[r2SCAN+rVV10] methylated amorphous SiO₂ with 2.8 Si-CH₃/nm² and 1.4 OH/nm² (model of SiOCH), reaction OH* + MeSH → SMe* + H2O (MeSH = methanethiol), 1.45 nm² surface unit cell (remark: one patch of a glass that a learned potential made; the slab may have a lower form): d(Si–S) of the new bond in the product = 2.10 Å